Simulation summary

Compound  System  Method  Remark  r(Cl–H) within the adsorbate [Å]
HCl adsorbed on F-precovered (13.7 nm⁻²) Si-terminated NbSi2(10-12)  periodic surface cell of 1.53 square nanometres  rev-vdW-DF2  the surface itself rearranges; may include a further rebuilding of the surface  1.30